Compound & System & Method & Remark & Average high-frequency dielectric constant & n∞ (orientational average) \\
\hline
spinel Y2CdS4 & under 0.5 GPa & DFT-PBEsol & doubtful & 6.470 & 2.543 \\